DFT results

compound & symmetry & case & theory & remark & result \\
\hline
CH$_3$C(CH)OH adsorbate on Ir(111) & - & - & rev-vdW-DF2 & some starts fell apart, so it may be short-lived & adsorbate net charge from Bader charge analysis -0.19 e; Δφ on adsorption at 1.03 nm² per adsorbate -0.96 eV; maximum harmonic vibrational wavenumber of the adsorbate 3473 cm⁻¹ \\
amorphous SiO2 with 4.1 OH per nm² & - & reaction O-[C6H15Si]* + MoCl5 → O-MoCl4* + [C6H15Si]Cl at a full inhibitor layer of butyl(dimethylamino)dimethylsilane (bound by SiMe2(nBu)(NMe2) + H* → SiC6H15* + C2H7N; 2.1 per nm²), less one molecule per cell,, 1.45 nm² cell, gas at 10 Pa & transition-state theory on HSE06-D3(BJ)//r2SCAN+rVV10 & not checked against measurements; one patch of a glass that a learned potential made; the slab has a lower form; with estimated vibrations & lg(k/s⁻¹) for the reaction starting from the adsorbed state, 400 °C -4.9 \\
Ca$_2$Ni$_3$Ge$_2$ & Pmma, orthorhombic & r2SCAN-relaxed structure, b < c < a & PBEsol + Boltzmann transport with a constant mean free path & the same calculation in r2SCAN missed its lab check; so anisotropic that a polycrystal's value can lie far from the mean & low-field Hall coefficient R$_0$ for H ∥ a at T = 295 K -4.04 ×10⁻¹⁰ m³/C; ordinary R$_H$ (B ∥ b, B → 0, 295 K) 5.46 ×10⁻¹⁰ m³/C; ordinary Hall coefficient R$_0$ in the low-field limit (T = 295 K, H ∥ c, negative for electrons) 1.95 ×10⁻¹⁰ m³/C; orientationally averaged weak-field ordinary Hall coefficient at 295 K 1.12 ×10⁻¹⁰ m³/C \\
LaCuSb$_2$ & P4/nmm, tetragonal & after r2SCAN structural relaxation & r2SCAN + Boltzmann transport with a constant mean free path & not checked against measurements; without dispersion, so weakly bound layers or chains may lie too far apart & relative resistivity change in a transverse magnetic field (orbital effect, averaged over three axes, B times mean free path of 100 T nm) 1.9 %; relative resistivity change in a transverse magnetic field (orbital effect, averaged over three axes, B times mean free path of 1000 T nm) 63 %; three-axis-averaged longitudinal orbital magnetoresistance at Bλ = 100 T·nm 1.1 %; three-axis-averaged longitudinal orbital magnetoresistance at Bλ = 1000 T·nm 21 % \\
short-circuited Pt(111)/wurtzite Al$_{0.67}$Sc$_{0.33}$N(0001)/Pt(111) capacitor & - & 8 cation planes thick, ordered alloy with zigzag chains of the rarer cation, fcc Pt strained to fit the film, abrupt single-domain model, with 1/3 N added for each outermost cation at its top interface, polarized away from the top interface, at the interface that the polarization points toward & r2SCAN+rVV10 & not checked against measurements & areal number density of film Al to electrode Pt contacts 7.2 per nm²; d$_{min}$(Al_film–Pt_electrode) 2.53 Å; ⟨d⟩ of Al(film)–Pt(electrode) contacts 2.53 Å; areal number density of film Sc to electrode Pt contacts 14.5 per nm²; d$_{min}$(Sc_film–Pt_electrode) 2.69 Å; ⟨d⟩ of Sc(film)–Pt(electrode) contacts 3.14 Å \\
body-centered cubic molybdenum & - & N$_{i}$ defect, at the energy minimum of the migration path & DFT-PBEsol & this method missed its lab check & defect relaxation volume 7.4 Å3 \\
CNH adsorbed on the Al/Co termination of CoAl(110) & - & - & optB88-vdW//rev-vdW-DF2 & the same calculation in rev-vdW-DF2 missed its lab check & formation energy referenced to gas-phase CH$_4$, NH$_3$ and H$_2$ 1.38 eV \\
a-InGaZnO$_4$ & - & O atom (bonded to 1 In, 1 Ga and 1 Zn; to 1 In, 1 Ga and 2 Zn without the defect; 2.72 Å from the defect) at interstitial H (charge +1; as a hydroxyl; nearest metals Zn at 2.5 Å, In at 2.6 Å, Ga at 3.0 Å, In at 3.0 Å and In at 3.2 Å) & DFT-r2SCAN & not checked against measurements; a learned potential made the glass; includes a lasting rearrangement of the glass; without the cell's charged background, about 0.2 eV higher per unit of positive charge; with the core hole its sign may differ & initial-state O 1s core-level binding energy shift relative to the O average in the defect-free film -0.42 eV; initial-state oxygen 1s core-electron binding energy minus that of the same atom without the defect -0.54 eV \\
NH$_3$ adsorbed on the Si-terminated TiSi(210) surface (b < c < a) & - & - & detailed balance with unit sticking on RPBE//rev-vdW-DF2 & the same calculation in rev-vdW-DF2 missed its lab check on binding energies & desorption rate constant at 200 °C, log10(k/s⁻¹) 8.1; desorption rate constant at 300 °C, log10(k/s⁻¹) 9.3; desorption rate constant at 400 °C, log10(k/s⁻¹) 10.1 \\
hexagonal Laves phase CaMg$_2$ & - & after r2SCAN structural relaxation & DFT-HSE06 & - & ⟨v$_F$⟩ 7.12 ×10⁵ m/s \\
gas-phase reaction Hf(MeCp)Me3 → Hf(MeCp)Me2 + Me & - & - & r2SCAN-D4//PBE0-D3(BJ) & not checked against measurements & DH_298 (bond dissociation enthalpy) 307.1 kJ mol⁻¹ \\
otherwise H-passivated Si(001)-2×1 surface & - & reaction SiH2Cl* + H* → SiH2* + HCl(g) (elimination from an adsorbed fragment; the group's Cl leaves with the other site's H, and its Si atom bonds to that site) at neighbouring atoms of two dimers in one row (Si-SiH2Cl and Si-H), surface supercell of 2.36 nm² & ωB97M-V//r2SCAN+rVV10 & not checked against measurements & barrier height with respect to the start of the path 3.20 eV; reverse activation energy from the adsorbed products 1.16 eV; energetic span δE, max(E$_j$ − E$_i$) with state j after state i, desorption included 3.20 eV \\